First-principles data

When phosphorus at the Σ7 (0001) twist grain boundary in hexagonal close-packed ruthenium (one impurity atom per 1.33 nm²) is calculated with r2SCAN meta-GGA (remark: this method missed its lab check), the segregation energy at the most stable site, relative to a substitutional site in bulk Ru (negative = favorable segregation) is -1.13 eV.